Calculated properties

O diffusion along the Σ3 (112)[1-10] symmetric tilt grain boundary in bcc Ta
functional: r2SCAN
remark: this method missed its lab check
segregation energy referenced to the solute's lowest-energy site in bulk Ta (negative values favor segregation): -0.32 eV